DFT results

Calculations on Na2Ba2B10O17(OH)2 (C2, No. 5) with r²SCAN yield a Vzz(Ba) of -11.2 ×10²¹ V/m², an EFG asymmetry parameter η at the Ba site of 0.15, an absolute value of eQV_zz/h at the barium nucleus of 64.0 MHz, a highest NQR transition frequency for Ba of 32.1 MHz, a Vzz(H) of 3.22 ×10²¹ V/m² and an EFG asymmetry parameter η at the H site of 0.10. Calculations on ZrRhPtAu (Pmmm, No. 47) with r²SCAN yield a Vzz(Zr) of 1.27 ×10²¹ V/m², an EFG asymmetry parameter η at the Zr site of 0.65, an absolute value of eQV_zz/h at the zirconium nucleus of 5.42 MHz, a highest NQR transition frequency for Zr of 1.52 MHz, a Vzz(Rh) of -6.95 ×10²¹ V/m² and an EFG asymmetry parameter η at the Rh site of 0.31. Calculations on SnTa3(PO4)6 (R3, No. 146) with r²SCAN yield a Vzz(Sn) of 0.82 ×10²¹ V/m² and an EFG asymmetry parameter η at the Sn site of 0.00. With r²SCAN, we obtain for LiCaBiF6 (P-31c, No. 163) a Vzz(F) of 5.43 ×10²¹ V/m² and an EFG asymmetry parameter η at the F site of 0.41. Calculations on C7H7Cl2N (P21/c) with r2SCAN+rVV10 yield a Vzz(N) of -9.43 ×10²¹ V/m², an EFG asymmetry parameter η at the N site of 0.28, an absolute value of eQV_zz/h at the nitrogen nucleus of 4.66 MHz and a highest NQR transition frequency for N of 3.82 MHz. Calculations on BiB4O6(OH)3 (P-1) with r2SCAN+rVV10 yield a Vzz(Bi) of -45.2 ×10²¹ V/m², an EFG asymmetry parameter η at the Bi site of 0.32, an absolute value of eQV_zz/h at the bismuth nucleus of 461 MHz and a highest NQR transition frequency for Bi of 76.2 MHz. Calculations on Y4AlGe4 (C2/m, No. 12) with r²SCAN yield a Vzz(Al) of -2.24 ×10²¹ V/m², an EFG asymmetry parameter η at the Al site of 0.33, an absolute value of eQV_zz/h at the aluminum nucleus of 7.95 MHz and a highest NQR transition frequency for Al of 2.34 MHz. Calculations on AgInTiTe3 (P2_1/m, No. 11) with r2SCAN+rVV10 yield a Vzz(Ti) of -1.98 ×10²¹ V/m², an EFG asymmetry parameter η at the Ti site of 0.07, an absolute value of eQV_zz/h at the titanium nucleus of 11.8 MHz and a highest NQR transition frequency for Ti of 2.53 MHz. With r²SCAN, we obtain for V4GaAl (Cmmm) a Vzz(Ga) of -5.26 ×10²¹ V/m², an EFG asymmetry parameter η at the Ga site of 0.21, an absolute value of eQV_zz/h at the gallium nucleus of 21.7 MHz, a highest NQR transition frequency for Ga of 10.9 MHz, a Vzz(Al) of -2.25 ×10²¹ V/m² and an EFG asymmetry parameter η at the Al site of 0.10. Calculations on Pt8Cu2Al (C2/m, No. 12) with r²SCAN yield a Vzz(Cu) of -1.05 ×10²¹ V/m², an EFG asymmetry parameter η at the Cu site of 0.97, an absolute value of eQV_zz/h at the copper nucleus of 5.60 MHz, a highest NQR transition frequency for Cu of 3.21 MHz, a Vzz(Al) of 0.71 ×10²¹ V/m² and an EFG asymmetry parameter η at the Al site of 0.24. Calculations on Y6CoBi2 (P-62m, No. 189) with r2SCAN+rVV10 yield a Vzz(Co) of 2.94 ×10²¹ V/m², an EFG asymmetry parameter η at the Co site of 0.00, an absolute value of eQV_zz/h at the cobalt nucleus of 29.9 MHz, a highest NQR transition frequency for Co of 6.40 MHz, a Vzz(Bi) of -6.07 ×10²¹ V/m² and an EFG asymmetry parameter η at the Bi site of 0.00. With r²SCAN, we obtain for AcTiAsO2 (Cmcm, No. 63) a Vzz(Ac) of 22.5 ×10²¹ V/m², an EFG asymmetry parameter η at the Ac site of 0.83, a Vzz(Ti) of -15.7 ×10²¹ V/m², an EFG asymmetry parameter η at the Ti site of 0.01, an absolute value of eQV_zz/h at the titanium nucleus of 93.5 MHz and a highest NQR transition frequency for Ti of 20.0 MHz.